substitutional Nb at a top-layer Si site of the Si-terminated IrSi(011) surface, unit cell with b < a < c
functional: rev-vdW-DF2
vertical position of Nb above the clean surface's outermost atoms: 0.47 Å
shift of Nb from its lattice site: 0.49 Å
nearest-neighbor Nb–Ir distance: 2.52 Å
nearest-neighbor Nb–Si distance: 2.83 Å
Bader effective charge of Nb: 1.19 e
Δr$_{max}$ (host atoms): 0.19 Å

substitutional Nb at the Co site 2.1 Å below the Al/Co-terminated CoAl(110) surface
functional: rev-vdW-DF2
remark: run without spin, though it may be magnetic
vertical position of Nb above the clean surface's outermost atoms: -1.64 Å
shift of Nb from its lattice site: 0.50 Å
nearest-neighbor Nb–Co distance: 2.37 Å
nearest-neighbor Nb–Al distance: 2.64 Å
Bader effective charge of Nb: 0.21 e
Δr$_{max}$ (host atoms): 0.57 Å

single niobium solute atom on a substitutional site 1.2 Å below the (110) surface of copper
functional: rev-vdW-DF2
vertical position of Nb above the clean surface's outermost atoms: -1.03 Å
shift of Nb from its lattice site: 0.13 Å
nearest-neighbor Nb–Cu distance: 2.58 Å
Bader effective charge of Nb: 0.96 e
Δr$_{max}$ (host atoms): 0.18 Å